## antifluorite lithia, (110) surface plane, film thickness 11.3 Å
SCAN results
valence band maximum below the vacuum level: 5.20 eV

## CdSn5Te6 (C2/m)
DFT (r2SCAN) results
cell volume per atom: 31.6 A^3/atom

## Ta3W5 (Im-3m, No. 229), Zr-for-Ta substitution, 1 of 12 replaced
DFT (PBEsol) results
energy of substitution: 0.83 eV

## Ta2NbAsP2 (Amm2)
DFT (r2SCAN) results
cell volume per atom: 16.4 A^3/atom

## TiSn3S7Se (R3m, No. 160)
DFT (r2SCAN) results
cell parameter a: 7.453 angstrom
c-axis lattice parameter: 17.47 angstrom

## CeSb (Fm-3m), (001) surface, 12.5 Å film
DFT (r2SCAN) results
E_vac − EF: 3.87 eV

## Zr4CN3 (P4/mmm, No. 123)
DFT (r2SCAN) results
cell volume per atom: 12.3 A^3/atom

## BaSn2Te3 (Pmc21), (110) surface, 12.3 Å film
DFT (LDA) results
electron affinity χ: 4.24 eV

## HfZr2Zn3 (P4/mmm, No. 123), (101) surface plane, film thickness 12.4 Å
mBEEF results
electronic DOS in a window of about ±0.2 eV centered on the Fermi energy: 0.801 states/eV per atom

## Sc4As2PS (Imma, No. 74)
hybrid DFT (HSE06) results
remark: doubtful: it includes the strain energy of another functional's geometry
Sc4As3S–Sc4P3S mixing energy (Cmmm endmembers as reference): 7.906 meV per atom

## NiCu2Al (I-4m2, No. 119), (100) surface plane, film thickness 9.1 Å
WC results
remark: doubtful: it includes the strain energy of another functional's geometry
surface energy: 1.92 J/m²

## Ni2Cu (C2/c, No. 15), (010) surface plane, film thickness 8.6 Å
hybrid DFT (HSE06) results
calculated band gap: 0.00 eV

## KLaTi2O6 (C2/m, No. 12), F-for-O substitution (4-fold site), 1 of 18 replaced
DFT (PBEsol) results
energy of substitution: 0.61 eV

## SnPtGe (F-43m, No. 216), (110) surface plane, film thickness 11.0 Å
WC results
E_vac − EF: 4.61 eV

## Sr4Po3S (Pm-3m)
DFT (r2SCAN) results
theoretical density: 5.604 g cm⁻³
average nearest-neighbour interatomic distance: 3.344 angstrom
cell parameter a: 6.688 angstrom
average distance d_avg from Po to the 6 nearest atoms: 3.344 angstrom
average distance d_avg from S to the 6 nearest atoms: 3.344 angstrom

## Ni2CuAl4 (R3m), neutral Ni vacancy (next to 6 Al and 6 Ni), 28-atom cell
DFT (r2SCAN) results
average outward displacement of the defect's nearest neighbors: -0.021 angstrom
max. displacement of host atoms: 0.046 angstrom

## Ta2Si (I4/mcm), W substituting for Si, 1 in 8
HSE03 results
electronic DOS in a window of about ±0.4 eV centered on the Fermi energy: 0.549 states/eV per atom

## hafnium germanate (HfGeO4) (I41/a, No. 88), Au-for-Ge substitution, 1 of 4 replaced
rev-vdW-DF2 results
remark: doubtful: it includes the strain energy of another functional's geometry
energy of substitution: 6.87 eV

## MgLaAu2Zn2 (P-3m1, No. 164), (10-10) surface plane, film thickness 3.9 Å
MACE-MPA-0 (machine-learned potential) results
surface energy: 1.01 J/m²

## ordered Sn0.4Ge0.6S0.2Te0.5Se0.3 (Pm, No. 6)
MVS results
remark: doubtful: so small a gap may close between the k-points
median ħω of optical transitions: 1.874 eV

## orthorhombic beryllium silicon nitride (Pna21, No. 33), Co-for-Si substitution, 1 of 8 replaced
DFT (PBEsol) results
remark: doubtful: the cell isn't fully relaxed
energy of substitution: 5.97 eV

## γ-titanium monoaluminide, As-for-Al substitution, 1 of 16 replaced
r2SCAN+rVV10 results
electronic DOS in a window of about ±0.4 eV centered on the Fermi energy: 0.750 states/eV per atom

## Ti2Pt6Cu3Ag (Cm, No. 8)
DFT (r2SCAN) results
cell volume per atom: 14.4 A^3/atom

## Y6GeTe3Se2 (C2/m, No. 12), (010) surface plane, film thickness 18.6 Å
WC results
remark: doubtful: it includes the strain energy of another functional's geometry
surface energy: 0.92 J/m²